K2Pt (space group Fm-3m), (111) surface, 8.6 Å film by PBEsol => valence band maximum below the vacuum level 2.92 eV
V3W3Mo (space group P-1), (001) surface, 12.1 Å film by LDA => D(E) averaged from about 0.2 eV below to about 0.2 eV above EF 0.833 states/eV per atom
As2CrMo (space group Pmc21, no. 26), (010) surface, film thickness 6.2 Å by HSEsol => calculated electronic band gap 0.00 eV
HRhS2 (space group Pmn21, no. 31), 2D sheet, 1 ML by rVV10 => cleavage energy 0.42 J m-2
Cs4CrSe4 (space group I-42m) by r2SCAN => maximum local spin moment 2.272 μB
C2SiV4 (space group Cmcm, no. 63), neutral C-site vacancy, 42 atoms/cell by PBEsol => D(E) averaged from about 0.4 eV below to about 0.4 eV above EF 0.619 states/eV per atom
Mg2S3TeZn2 (space group Cm, no. 8), (010) surface, film thickness 6.0 Å by PBEsol => electron affinity χ 3.41 eV
Al3Ba2Pt2 (space group C2/m, no. 12) by HSE06 => transverse acoustic velocity vT in polycrystalline form 2.053 km s⁻¹, Debye temperature ΘD from the average sound velocity 236.6 K
V2Ru4GaSi (space group P42/mmc) by optB88-vdW => magnetic moment per atom 0.02 μB per atom
NbSi4C5 (space group P3m1) by GFN1-xTB (tight binding) => D(E) averaged from about 0.4 eV below to about 0.4 eV above EF 0.326 states/eV per atom
In3La3Pt2 (space group P-62m, no. 189), substitutional Ca impurity at the La site, site fraction 1/9 by r2SCAN (remark: doubtful: it includes the strain energy of another functional's geometry) => energy of substitution 0.57 eV
BaBi2O4 (space group R-3m), sheet, 3 layers by r²SCAN+D3(BJ) => valence band maximum below the vacuum level 4.67 eV